DFT results

When Nb at the Σ5 (210)/[001] symmetric tilt GB in body-centred cubic Mo (0.89 nm² per solute atom) is calculated with r²SCAN (remark: only its sign was checked against measurements), the Rice-Wang change in cleavage work per impurity atom (negative when embrittling), impurity left in place on cleavage is 0.06 eV and the Δ(2γ_int), solute left at its as-cleaved site is 0.01 J m-2. We ran GGA-PBEsol on Mn at the fcc Cu Σ5 (310)[001] symmetric tilt GB (0.81 nm² per solute atom) (remark: only its sign in r2SCAN was checked against measurements) and found that its Rice-Wang change in cleavage work per impurity atom (negative when embrittling), impurity left in place on cleavage is 0.49 eV.